We ran ωB97X-D3(BJ) on gaseous ZrF4(CO) (name: carbonyltetrafluorozirconium) and found that its min. Zr-F distance (centre to ligand) is 1.900 Å, its maximum Zr–F distance (central atom to ligand) is 1.912 Å, its zirconium–carbon distance is 2.724 Å, its smallest C–Zr–F bond angle is 76 deg, its largest angle subtended at Zr by C and F is 180 deg and its smallest F–Zr–F valence angle is 104 deg.